rev-vdW-DF2 gives Ru(acac)(CO) adsorbed on Ru(10-15) (acac: acetylacetonate) an intra-adsorbate Ru–C bond length of 1.99 angstrom.

rev-vdW-DF2 predicts that Ru(Me-amd)(CO) adsorbed on Ru/Si-terminated CsCl-type RuSi(110) (Me-amd: N,N'-dimethylacetamidinate) has an intra-adsorbate Ru–C bond length of 1.87 angstrom and an intra-adsorbate C–O bond length of 1.17 angstrom.